Within SevenNet-0 (machine-learned potential), ordered Sn0.125Ge0.75Si0.125 [#82] (+2% biaxial strain parallel to (001)) (remark: without LO-TO splitting) is found to have a top optical phonon of 294 cm⁻¹. cubic Ca2Si was studied in r²SCAN, where its volume equals 30.7 Å³ per atom. AlGaS3 [Cc] was studied in BEEF-vdW, where its longitudinal speed of sound in a polycrystal equals 4.787 km/s, its transverse speed of sound in a polycrystal equals 2.924 km/s and its elastic Debye temperature equals 339.6 K. Within PBEsol+D3(BJ), KNaGe2H6 [#6] is found to have a mean electron mass of 0.37 electron masses. Within HSE, SrMgCu2Ag2 [#164] is found to have a lowest optical phonon at the zone centre (negative if imaginary) of 56.09 cm⁻¹. AgHg2AlTe4 [I-42m] (at 1.5 GPa) was studied in HSEsol, where its calculated band gap equals 1.06 eV. Hf3TaV2 [P4mm] was studied in PET-OMat-S (machine-learned potential), where its volume equals 18.7 Å³ per atom. TaW [Pmm2] was studied in HSE, where its calculated band gap equals 0.00 eV. WMoIrCu [#47] was studied in GGA-PBEsol, where its volume equals 14.1 Å³ per atom. CsRbNaAlH6 [#216] (+0.5% biaxial strain parallel to (001)) was studied in SCAN, where its energy relative to the unstrained cell equals -0.007 meV/atom and its mean in-plane stress, positive in tension equals 0.239 GPa. Within GGA-PBEsol, ScIn2AlN4 [#166] is found to have an elastic constant C13 of 99.63 GPa, an elastic constant C33 of 407.7 GPa, an elastic constant C44 of 101.0 GPa, a Poisson's ratio (Hill average) of 0.259, a longitudinal speed of sound in a polycrystal of 7.358 km/s and a transverse speed of sound in a polycrystal of 4.196 km/s. YGa2AlN4 [#82] was studied in LDA, where its hole mass (harmonic mean over directions) equals 1.724 m_e. Zr2CoNi [#11] (+0.5% biaxial strain parallel to (001)) was studied in EAM (force field) (remark: doubtful: it relaxed to a cell whose proportions differ from the given one's by over 8%), where its volume equals 16.1 Å³ per atom. Within GGA-PBEsol, Be2Sn2P3As [#5] is found to have a lowest optical phonon at the zone centre (negative if imaginary) of 90.61 cm⁻¹. CaLaYAg [#99] was studied in r²SCAN, where its density of states within about 0.2 eV of the Fermi level equals 1.243 states/eV per atom, its Drude plasma energy (mean over directions) equals 2.707 eV, its Drude plasma energy (in the basal plane) equals 3.250 eV, its Drude plasma energy (along c) equals 0.926 eV, its resistivity times mean free path, ρλ (mean over directions) equals 24.27 10⁻¹⁶ Ω m² and its resistivity times mean free path, ρλ (in the basal plane) equals 17.19 10⁻¹⁶ Ω m². Within v2-sregTM, ZnSnSeO6 [P312] is found to have a mean electron mass of 0.24 electron masses.